Simulation summary

- dipolar dissociation (DD) channel e⁻ + IrCl(NH$_2$) → [NH$_2$]⁻ + [IrCl]⁺ + e⁻ (gas phase): r²SCAN-D4//ωB97X-D3(BJ) (remark: not checked against measurements; a ground state's spin is unsure) thermochemical threshold energy at 0 K 12.10 eV
- S-decorated Σ9 (221)[1$\bar{1}$0] symmetric tilt grain boundary in fcc Ir, on Ir sites, solute coverage 1.13 atoms/nm²: PBEsol + Landauer transport (remark: the same calculation in r2SCAN missed its lab check on pure metals' clean boundaries; may not be converged) specific resistance added to the clean boundary's 0.049 fΩ m², specific resistance 0.659 fΩ m², mean electron reflection probability 56.6 %, Landauer conductance per area 0.8582 ×10¹⁵ S/m²
- am-La$_2$Si$_2$O$_7$: r²SCAN on r²SCAN+rVV10 cells (remark: a learned potential made the glass) static dielectric constant 13.55, electronic dielectric constant 3.24
- Cl-loss channel forming WF$_2$Cl⁻ in DEA to gaseous WF$_2$Cl$_2$: PBE0-D3(BJ)//ωB97X-D3(BJ) (remark: not checked against measurements) thermochemical threshold energy at 0 K 2.55 eV